DFT results

r2SCAN+SOC gives a (100)-oriented surface of TiNb7 [I4/mmm] (slab thickness = 9.2 Å) an average DOS within approximately ±0.2 eV of the Fermi level of 1.423 states/eV per atom.

HISS gives the (110) surface of HfIrCoAl [F-43m] (8.7 Å film) a net magnetization of 0.3 μB/atom.

r²SCAN predicts that MgZn2S3 [P31m] has a cell length a of 6.711 angstrom and a cell length c of 6.325 angstrom.

TM gives V2CGe [R3m] an average DOS within approximately ±0.4 eV of the Fermi level of 0.659 states/eV per atom.

MACE-MPA-0 (machine-learned potential) predicts that Ti7Co6 [R-3m] has a mean atomic volume of 13 Å^3/atom.

HSE03 gives a (100) surface slab of Y2Ge3N4O3 (thickness ≈ 8 Å, indices referred to the ordered cell, As substituted for the outermost N) a computed lowest direct bandgap of 0.957 eV.

HSE06 gives Sn substituting for In (next to 1 As and 5 Sb) in In7As3Sb4 [C2/m] (1 in 21) an average DOS within approximately ±0.4 eV of the Fermi level of 0.413 states/eV per atom.

HISS predicts that the (10-11) surface of ScPt3Ga3 [R-3] (11.0 Å film) has a computed energy gap of 0.0 eV.

HSE06 predicts that FeGa3 [P42/mnm] has a computed largest eigenvalue gap in the neighborhood of the Fermi level of 0.977 eV and a computed energy of the lowest unoccupied state relative to the highest occupied state of 0.977 eV.

GGA-PBEsol gives a sheet of WMoSe2Te2 a valence band maximum below the vacuum level of 5.0 eV.

HSE06 predicts that the (010) surface of CsLiCd3O4 [Cm] (5.6 Å film) has an EA of 3.0 eV.

HSE12s+SOC gives a (11-20)-oriented surface of In2Ga3PSb4 [R3m] (slab thickness = 4.3 Å) an EA of 3.7 eV.

r²SCAN gives ReSi5N8 [P1] (pair arrangement: intermediate) a computed energy of the lowest unoccupied state relative to the highest occupied state of 0.723 eV.

HISS predicts that a (010)-oriented surface of RbCl2F [Cm] (slab thickness = 11.5 Å) (remark: doubtful: it includes the strain energy of another functional's geometry) has a surface energy of 0.1 J/m^2.

r2SCAN+SOC predicts that a (101)-oriented surface of NbSiSb [P4/nmm] (slab thickness = 6.6 Å) has a workfunction of 4.8 eV.

HSE06 predicts that a (11-20)-oriented surface of BaRhPd2Ga4 [R-3m] (slab thickness = 6.4 Å) has a workfunction of 3.7 eV.

r²SCAN predicts that a (010)-oriented surface of MgPd6Ag5 [Cmmm] (slab thickness = 12.0 Å) has a surface energy of 1.3 J/m^2.

HSE12s gives Mo substituting for Ti in TiIr3 [P63/mmc] (1 in 6) an average DOS within approximately ±0.4 eV of the Fermi level of 0.461 states/eV per atom.

BLYP gives Sr3Mg2 [P4/mmm] an average DOS within approximately ±0.2 eV of the Fermi level of 0.991 states/eV per atom.

r2SCAN+rVV10 predicts that V5PtC2 [Immm] has a computed energy gap of 0.0 eV.

MACE-MPA-0 (machine-learned potential) predicts that TiSiO4 [I41md] has an E_form of -2.9 eV/atom.

r²SCAN predicts that a (110) surface slab of Sr2Ir (ca. 8 Å thick, outermost iridium exchanged for rhodium) has an average DOS within approximately ±0.2 eV of the Fermi level of 0.781 states/eV per atom.

PBEsol+DMFT predicts that neutral Au on the Pd site in Zr4PdAu [P4/mmm] (supercell of 24 atoms) has a highest long-lived on-site d-electron moment in the paramagnetic (PM) phase of 0.029 μ_B and a largest instantaneous d-electron local moment of 0.779 μ_B.

HSE06 gives Sr2Zr2Sb2OF2 [I4/mmm] an average DOS within approximately ±0.2 eV of the Fermi level of 0.278 states/eV per atom.